* beta-GaSe, V_Se, in the growth limit that most favours this defect: r²SCAN+rVV10 with HSE06 band edges formation energy with Fermi level in mid gap 1.73 eV
* wurtzite InAs, As_In, in the growth limit that most favours this defect: r²SCAN+rVV10 with HSE06 band edges (remark: further charges may be stable) formation energy with Fermi level in mid gap 1.18 eV
* zinc-blende GeSi [F-43m], interstitial Pd, in the growth that favours it most: r²SCAN with HSE06 band edges (remark: further charges may be stable) formation energy with Fermi level in mid gap 1.98 eV
* In₂GeSe [No. 122], V_Ge, in the growth limit that most favours this defect: r²SCAN+rVV10 with HSE06 band edges (remark: further charges may be stable) formation energy with Fermi level in mid gap 1.51 eV
* Cd3ZnS4 [P-43m], S on Cd's site, in the growth that favours it most: r²SCAN with HSE06 band edges (remark: further charges may be stable) formation energy with Fermi level in mid gap 2.04 eV
* Ba3P2Se8 [P21/c], interstitial Se, in the growth that favours it most: r²SCAN+rVV10 with HSE06 band edges formation energy with Fermi level in mid gap 1.06 eV
* SrAl2O4 [P21], interstitial Sr, in the growth that favours it most: r²SCAN with HSE06 band edges (remark: further charges may be stable) formation energy with Fermi level in mid gap -1.02 eV
* Rb₂Na₃ReO₆ [No. 12], Ba_Rb, in the growth limit that most favours this defect: r²SCAN with HSE06 band edges (remark: further charges may be stable) formation energy with Fermi level in mid gap -0.71 eV
* Ba6Sc2Al4O15 [P2/c], K on Ba's site, site 4g at 0.03 0.25 0.59, in the growth that favours it most: r²SCAN with HSE06 band edges (remark: further charges may be stable) formation energy with Fermi level in mid gap -0.18 eV
* Mg₅ZnO₆ [No. 12], Mg_Zn, in the growth limit that most favours this defect: r²SCAN with HSE06 band edges (remark: Its formation energy is below zero at every Fermi level, so either the crystal takes up this defect in bulk, or a competing phase that would limit it isn't listed) formation energy with Fermi level in mid gap -0.27 eV
* BiSbTe3 [P2/m], Hf on Bi's site, in the growth that favours it most: r²SCAN+rVV10 with HSE06 band edges (remark: further charges may be stable) formation energy with Fermi level in mid gap 0.56 eV
* ilmenite-type MgGeO₃, V_Ge, in the growth limit that most favours this defect: r²SCAN with HSE06 band edges formation energy with Fermi level in mid gap 6.77 eV
* ilmenite-type ZnGeO3 [R-3], Al on Zn's site, in the growth that favours it most: r²SCAN with HSE06 band edges formation energy with Fermi level in mid gap -0.43 eV
* ordered InAs₀.₈₇₅P₀.₁₂₅ [No. 216], Asᵢ, in the growth limit that most favours this defect: r²SCAN+rVV10 with HSE06 band edges formation energy with Fermi level in mid gap 2.51 eV
* Ba₂ZrTiO₆ [No. 225], K_Ba, in the growth limit that most favours this defect: r²SCAN with HSE06 band edges formation energy with Fermi level in mid gap -0.07 eV
* Na₃Tm₂InSe₆ [No. 12], Mg_Tm, in the growth limit that most favours this defect: r²SCAN+rVV10 with HSE06 band edges (remark: further charges may be stable) formation energy with Fermi level in mid gap -0.17 eV
* Ruddlesden-Popper Ba₂ZrO₄ [No. 139], Oᵢ, in the growth limit that most favours this defect: r²SCAN with HSE06 band edges (remark: further charges may be stable) formation energy with Fermi level in mid gap 1.34 eV
* BaCu2O2 [I41/amd], Cu vacancy, in the growth that favours it most: r²SCAN with HSE06 band edges (remark: further charges may be stable) formation energy with Fermi level in mid gap 0.78 eV
* beta-Si3N4 [P63/m], Ge on Si's site, in the growth that favours it most: r²SCAN with HSE06 band edges formation energy with Fermi level in mid gap 1.20 eV
* stibnite Sb2S3 [Pnma], Te on Sb's site, site 4c at 0.03 0.25 0.17, in the growth that favours it most: r²SCAN+rVV10 with HSE06 band edges formation energy with Fermi level in mid gap 0.40 eV
* ordered Hg₀.₂₅Cd₀.₇₅Se [No. 31], Hg_Cd, 2a position (0, 0.83, 0.5), optimal growth conditions for forming this defect: r²SCAN+rVV10 with HSE06 band edges formation energy with Fermi level in mid gap 0.07 eV
* chalcopyrite CdSiSb₂, O_Sb, in the growth limit that most favours this defect: r²SCAN+rVV10 with HSE06 band edges formation energy with Fermi level in mid gap 2.52 eV
* LuTaO₄ [No. 88], Oᵢ, in the growth limit that most favours this defect: r²SCAN with HSE06 band edges (remark: further charges may be stable) formation energy with Fermi level in mid gap 1.70 eV
* Sr(OH)₂ [No. 62], V_Sr, in the growth limit that most favours this defect: r²SCAN with HSE06 band edges (remark: further charges may be stable) formation energy with Fermi level in mid gap 1.75 eV
* ZnS [P3m1], In on Zn's site, site 1b at 1/3 2/3 0.38, in the growth that favours it most: r²SCAN with HSE06 band edges (remark: further charges may be stable) formation energy with Fermi level in mid gap 0.16 eV
* Ba₂TiSnO₆ [No. 225], Ti_Sn, in the growth limit that most favours this defect: r²SCAN with HSE06 band edges (remark: further charges may be stable) formation energy with Fermi level in mid gap 0.19 eV
* GeTa₂O₆ [No. 9], N_O, 4a position (0.42, 0.42, 0.08), optimal growth conditions for forming this defect: r²SCAN with HSE06 band edges formation energy with Fermi level in mid gap 1.75 eV
* Ca2HfZrO6 [P21/c], Er on Ca's site, in the growth that favours it most: r²SCAN with HSE06 band edges (remark: further charges may be stable) formation energy with Fermi level in mid gap -1.37 eV
* SrSc2S4 [Pnma], Li on Sr's site, in the growth that favours it most: r²SCAN with HSE06 band edges (remark: further charges may be stable) formation energy with Fermi level in mid gap 0.39 eV
* Sc₂TeSe₂ [No. 71], F_Se, in the growth limit that most favours this defect: r²SCAN+rVV10 with HSE06 band edges formation energy with Fermi level in mid gap 0.93 eV
* MgHgSe2 [P3m1], F on Se's site, site 1b at 1/3 2/3 0.11, in the growth that favours it most: r²SCAN+rVV10 with HSE06 band edges (remark: further charges may be stable) formation energy with Fermi level in mid gap 1.37 eV
* olivine-type Ca₂SiS₄, F_S, Wyckoff 8d, x = 0.17, y = 0.54, z = 0.27, optimal growth conditions for forming this defect: r²SCAN with HSE06 band edges formation energy with Fermi level in mid gap 1.19 eV